Crystal	Space group	Case	Theory	Remark	E_vac − E_CBM [eV]
GeBi2Te4	R3m	sheet, 2 layers	r2SCAN+rVV10	doubtful	5.4
monoclinic GeSi₂N₄	P2₁/m	(010) surface plane, 7.4 Å thick layer	PBE+D3	-	4.8